r2SCAN+rVV10 gives KAsH2 (space group P21) a volume of 20.4 Å³ per atom.
r2SCAN+U predicts that Li2FeTeO6 (space group P-1) has a largest atomic moment of 3.46 μB, a magnetisation of 0.00 T and a lead of parallel spins over the best other order of -20 meV per magnetic atom.
a learned potential, quasi-harmonic to first order, on a structure that the potential relaxed and DFT didn't predicts that orthorhombic CuZn₂Ga (space group Pnma) has a mean linear thermal expansion at 300 K by a learned potential of 26.8 10⁻⁶/K, a mean Grüneisen parameter at 300 K by a learned potential of 2.37, a thermal pressure coefficient at 300 K by a learned potential of 6.72 MPa/K, a thermal expansion along a at 300 K by a learned potential of 3.1 10⁻⁶/K, a thermal expansion along b at 300 K by a learned potential of 72.5 10⁻⁶/K and a thermal expansion along c at 300 K by a learned potential of 4.8 10⁻⁶/K.
phonons alone in r2SCAN, at 300 K gives rock salt ThN a mean free path of electrons at 300 K of 4.6 nm.
DD-r2SCANH with spin-orbit coupling gives orthorhombic YSc₂Se₃Cl₃ (space group Pmmn) an excess of the least direct gap over the band gap by DD-r2SCANH of 0.09 eV.
r²SCAN predicts that orthorhombic YFeSi₂ (space group Cmcm) has a formation energy of -0.60 eV per atom.
the Bethe-Salpeter equation (on r2SCAN's bands, from G0W0's gap) gives Na2GeS3 (space group P21/c) a calculated photon energy of the first bright exciton (counted from G0W0's gap) of 3.78 eV.
r2SCAN+rVV10 predicts that monoclinic RbTlTe₃ (space group C2/c) has a net magnetic moment of 0.00 μB per atom.
HSE gives orthorhombic RaPb₂F₆ (space group Immm) (spin-restricted) a formation energy of -2.89 eV per atom.
r²SCAN gives SrMgBi2 (space group P4/nmm) a net magnetic moment of 0.00 μB per atom.
r2SCAN+rVV10 gives hexagonal BaPb₂I₆ (space group P6̄2m) a density of 6.35 g/cm³, an energy above competing phases of 83 meV/atom and a cohesive energy of 3.01 eV/atom.
r2SCAN, of the electrons alone, at long wavelengths predicts that monoclinic LaAg(IO₃)₄ (space group Cc) has a refractive index of 1.997 and a birefringence of 0.069.